DFT results

surface step CH2C(O)CHCO* + O* → CHC(O)CHCO* + OH* on the (100) face of rhodium / rev-vdW-DF2 (remark: this method missed its lab check) / activation barrier from the separately adsorbed reactants 1.29 eV